Simulation summary

formula & symmetry & method & remark & result \\
\hline
ordered Na$_{1.25}$Li$_{0.75}$O & P$\bar{4}$3m, cubic & AM05 & doubtful & hole conductivity effective mass (directional harmonic mean) 1.579 mₑ \\
KRbAl$_2$Ge$_2$O$_8$ & P3, trigonal & GGA-PBE & doubtful & hole conductivity effective mass (directional harmonic mean) 2.401 mₑ \\
CsRbTiF$_6$ & P3m1, trigonal & GGA-PBEsol & doubtful & hole conductivity effective mass (directional harmonic mean) 8.085 mₑ \\
Ba2Bi2O2Se3 & C2/m & GGA-PBEsol & doubtful & hole conductivity effective mass (directional harmonic mean) 0.568 mₑ \\
InGaS3 & R3c & DFT-LDA & doubtful: the gap is so narrow that the bands may be inverted & hole conductivity effective mass (directional harmonic mean) 0.590 mₑ \\
K3B2Ta2NbO12 & Amm2 & GGA-PBE & doubtful & hole conductivity effective mass (directional harmonic mean) 2.991 mₑ \\
spinel ZnIn2O4 & Fd-3m & r2SCAN+D4 & doubtful & hole conductivity effective mass (directional harmonic mean) 1.661 mₑ \\
CdMg3ZnTe5 & Pm & GGA-PBEsol & - & hole conductivity effective mass (directional harmonic mean) 0.331 mₑ; mixing energy relative to CdZn$_4$Te$_5$ and CdMg$_4$Te$_5$ in the Cm structure 8.615 meV per atom \\